First-principles data

r2SCAN+rVV10 gives the reaction Hf* + 4 F* + 4 Htfac(g) → Hf vacancy + Hf(tfac)4(g) + 4 HF(g) (tfac = trifluoroacetylacetonate) at a top Hf atom (originally bonded to 6 F; already out on the surface, 6.3 Å from its lattice site) on F-covered monoclinic HfO2(-111), 18.3 F atoms/nm² (after surface restructuring, in a cell of 1.31 nm²) (remark: this method missed its lab check on which materials etch; the surface has many rebuilt forms, and lower ones may exist; the surface is metastable, as it has a lower form) an overall reaction energy per removed atom of 2.24 eV.

ωB97X-D3(BJ) predicts that the transition state of the gas-phase protolysis Ga(CH3)3 + CH3SH → Ga(CH3S)(CH3)2 + CH4 (singlet path) has a bond-breaking Ga···C distance of 2.17 Å, a breaking-bond Ga-C MBO of 0.62, a bond-breaking H···S distance of 1.59 Å, a breaking-bond H-S MBO of 0.53, a length of the forming Ga–S bond of 2.44 Å and a BO_Mayer(Ga–S) of the forming bond of 0.54.

optB86b-vdW on r2SCAN geometries predicts that Bi migration by the vacancy mechanism in NiAl (Pm-3m) (on Al's site, paired with a vacancy of Al, rich limits set by the pure elements or spontaneous vacancies, ignoring other compounds) (remark: the same calculation in r2SCAN missed its lab check; an upper bound; diffusion in real samples may be far faster) has a Q with thermal equilibrium vacancies (Ni-rich limit) of 2.16 eV and a Q with thermal equilibrium vacancies (Al-rich limit) of 3.22 eV.

LC-ωPBE-D3(BJ)/SMD//B3LYP-D4 predicts that Si-C bond oxidation of Si(OH)F2-CH2SiH3 (cluster model for SiC or SiCO) by aqueous H2O2 (multistep oxidation in 1 M etchant with 3 extra explicit solvent waters) (remark: this method missed its lab check) has a relative Gibbs energy of the pre-reactive complex (25 °C, separated reactants as zero) of 23.5 kJ/mol, a ΔGIM relative to the sum of the isolated reactants (adduct intermediate, T = 25 °C) of 62.9 kJ/mol, a G(TS2) − G(separated reactants), C–O forming, Si–C breaking, O–O breaking, H transfer, 25 °C of 159.0 kJ/mol and a G_rel of the product complex (25 °C, reference: infinitely separated reactants) of -292.9 kJ/mol.